First-principles data

Calculations on Ta on Hf's site next to Zr on Hf's site in monoclinic HfO2 (P21/c) (charge +1) with r²SCAN (remark: such values missed their lab check) yield an O 1s binding energy shift relative to defect-free bulk in the initial-state approximation (single atom 2.9 Å from the defect centre) of 0.42 eV, an O 1s binding energy shift relative to defect-free bulk in the initial-state approximation (single atom 3.0 Å from the defect centre) of 0.20 eV, an O 1s binding energy shift relative to defect-free bulk in the initial-state approximation (single atom 3.1 Å from the defect centre) of 0.79 eV, an initial-state contribution to the O 1s XPS binding-energy shift from the pristine crystal, averaged over 2 atoms 3.8 Å from the defect centre of 0.51 eV, an O 1s binding energy shift relative to defect-free bulk in the initial-state approximation (single atom 3.9 Å from the defect centre) of 0.24 eV and an O 1s binding energy shift relative to defect-free bulk in the initial-state approximation (single atom 4.0 Å from the defect centre) of 0.17 eV.